Calculated properties

hexagonal MoTeSe (P-6m2, #187) was studied in r2SCAN+rVV10, where its electron effective mass m* equals 0.71 m₀.
Experiment gives CdTe (phase not stated) an electron mass of 0.096 m_e (at Γ). hexagonal CdTe (cadmium telluride) (P6422, #181) was studied in r2SCAN+rVV10, where its electron effective mass m* equals 0.08 m₀.
Within r2SCAN+U, monoclinic strontium scandium molybdenum oxide Sr2ScMoO6 (P21/c, #14) is found to have an electron effective mass m* of 0.89 m₀.
LaAg2InF8 (P2/m) was studied in r²SCAN, where its electron effective mass m* equals 0.55 m₀.